DFT results

We ran PBE0-D3(BJ)//ωB97X-D3(BJ) on the reactant complex of the gas-phase reaction HfCpCl3 + Si(NH2)(OSiH3)3 → Hf(NH2)Cl3 + Si(OSiH3)3(cyclo[CHCHCHCHCH]) (singlet; second reactant: a molecular model of an amino group on oxide; surface modeled: silicon oxynitride) (remark: not checked against measurements) and found that its enthalpy at 298 K relative to the separated reactants is -57.2 kJ/mol.